Calculated properties

formula & symmetry & system & theory & DOS near E_F (about ±0.2 eV) [states/eV per atom] \\
\hline
BiGa2Sb & P-4m2 & in the In2SbBi lattice & LDA & 0.111 \\